Simulation summary

dangling bond on a silicon atom with two nitrogen and one oxygen nearest neighbors, in the vicinity of the Si$_4$O$_5$N$_2$/Si(001) interface, 1.9 Å into the amorphous Si4O5N2 from interface 1, total charge 0, reaction: Si-H → bare Si + H on a nearby anion by HISS (remark: one path at one site in one model; not checked against measurements) → forward barrier 3.71 eV, reverse barrier 0.76 eV, reaction energy (final less initial state) 2.96 eV
conversion of adsorbed CCH$_2$CH$_2$CH(O)CHC and adsorbed oxygen into adsorbed CCHCH$_2$CH(O)CHC and adsorbed OH on W(110) by harmonic transition-state theory on optB88-vdW//rev-vdW-DF2 (remark: the same calculation in rev-vdW-DF2 missed its lab check on barriers) → log10 of the forward rate constant in s⁻¹ (200 °C, per site at unit coverages) -2.0, log10 of the forward rate constant in s⁻¹ (300 °C, per site at unit coverages) 0.7, log10 of the forward rate constant in s⁻¹ (400 °C, per site at unit coverages) 2.5, log10 of the backward rate constant in s⁻¹ (300 °C, per site at unit coverages) 9.3
densified a-SiO$_2$, one HCl molecule, guest in the most stable position of one cell, its centre 2.9 Å from the nearest atom of the empty glass, nearest guest–host pair H–O at 2.03 Å by PBE0-D3(BJ) on r2SCAN+rVV10 geometries (remark: not checked against measurements; the glass is a bond-switching model; for the intact gas, which may also react with the glass) → solution energy (from the free gas, negative if bound) -0.39 eV
a-InGaZnO$_4$ (low density, 5.53 g/cc), O atom (neighbours In at 2.05 Å (which has 5 O), In at 2.11 Å (4 O), In at 2.12 Å (6 O); 3.26 Å from the defect) at an O vacancy (charge +1; the missing O was bonded to 3 In and 1 Ga; nearest metals In at 1.8 Å, Ga at 2.0 Å, In at 2.5 Å, In at 2.6 Å and Zn at 3.2 Å) by r²SCAN (remark: a learned potential made the glass; this form is never the stable one in HSE06) → net s spin on the atom (in its PAW sphere) 0.004 electrons, net p spin on the atom (in its PAW sphere) 0.057 electrons